Computed values

Calculations on an O atom (bonded to 2 Ga and 1 Zn at 1.81 to 1.97 Å) in a-In–Ga–Zn–O with cation ratio In:Ga:Zn = 1:3:2 (melt-quench model no. 7, without defects) with DFT-r2SCAN (remark: such values missed their lab check; a learned potential made the glass) yield a ¹⁷O NMR quadrupolar coupling parameter C_Q of 5.72 MHz and an asymmetry parameter η of the electric field gradient tensor of 0.27.
With PBEsol on r2SCAN geometries, we obtain for an Ru atom dissolved interstitially in amorphous MgSiO3 (defect charge +4, E_F at mid-gap, mean over cells (lowest-energy site in each)) (remark: not checked against measurements; a learned potential made the glass) an incorporation energy with respect to bulk Ru of 7.11 eV and a solution energy (atomic Ru reference) of -0.66 eV.
Calculations on tricarbonyl(2,3-dimethylbutadiene)ruthenium adsorbed on a full inhibitor layer of acetic acid (bound by AcOH + OH* → C2H3O2* + H2O; 3.4 per nm²), less one molecule per cell, on OH-terminated amorphous SiO2 (4.1 OH nm⁻²) (supercell area of 1.45 nm²) with transition-state theory on HSE06-D3(BJ)//r2SCAN+rVV10 (remark: not checked against measurements; one patch of a glass that a learned potential made; the slab has a lower form; with estimated vibrations) yield an activation energy for molecular desorption from the Arrhenius equation at 250 °C of 0.64 eV, a base-10 logarithm of the rate constant for desorption of the intact molecule in s⁻¹ at 150 °C of 10.7 and a base-10 logarithm of the rate constant for desorption of the intact molecule in s⁻¹ at 250 °C of 12.2.
With transition-state theory on r2SCAN+rVV10, we obtain for the reaction N-H* + HfCp(NMe2)3 → N-Hf(C5H5)(NMe2)2* + HNMe2 (HfCp(NMe2)3 = (cyclopentadienyl)tris(dimethylamido)hafnium) at a full inhibitor layer of hexafluoroacetylacetone (enol) (bound by Hhfac + NH2* → C5HO2F6* + NH3; 1.7 per nm²), less one molecule per cell, on amorphous Si3N4, surface groups: 4.3 NH2/nm² + 4.3 NH/nm² (surface cell area 1.16 nm², p = 10 Pa) (remark: not checked against measurements; its edge-sharing tetrahedra may be unusually reactive; one patch of a glass that a learned potential made; the slab has a lower form; with estimated vibrations) a log10(net TOF / s⁻¹) at 150 °C, without competing reactions of 1.2, a log10(net TOF / s⁻¹) at 250 °C, without competing reactions of 0.2 and a log10(net TOF / s⁻¹) at 350 °C, without competing reactions of -0.5.
With RPBE//rev-vdW-DF2, we obtain for the reaction Ir(cod)(Cp)* → Ir(Cp)* + cod* on Ir(211) (cod: 1,5-cyclooctadiene) (remark: this method puts whole depositions too far uphill) a reaction energy for separately adsorbed reactants and products of -3.14 eV.
With HSE06 on r2SCAN geometries, we obtain for an O atom (bonded to 3 Ga; 3.04 Å from the defect) at an O vacancy holding one H (charge +1; as H on metal; the missing O was bonded to 3 Ga; nearest metals Ga at 1.8 Å, Ga at 1.8 Å, Ga at 2.6 Å, Ga at 3.1 Å and Ga at 3.4 Å) in amorphous Ga2O3 (remark: such values missed their lab check; a learned potential made the glass) a ¹⁷O NMR quadrupolar coupling parameter C_Q of 6.38 MHz.
Calculations on a surface N atom (bonded to H and Al, and to Mo of the adsorbate; level with the adsorbate-free surface's top heavy atom) beside the adsorbed product of the step N-H* + MoO2Cl2 → N-MoO2Cl* + HCl on AlN(10-10) slab with each top Al terminated by a single NH2 and each top N by a single H (surface concentration Γ = 1.08 nm⁻²) with r2SCAN on r2SCAN+rVV10 geometries (remark: the product may have lower forms) yield a Bader effective charge of nitrogen in the ground state of -1.55 e and a Q_Bader of N (final state, incl. core-hole charge) of -1.35 e.
Calculations on SiCl(CH3)3* → Si(CH3)3* + Cl* on Cu(111) with rev-vdW-DF2 (remark: not checked against measurements) yield a reaction energy for separately adsorbed reactants and products of -0.13 eV.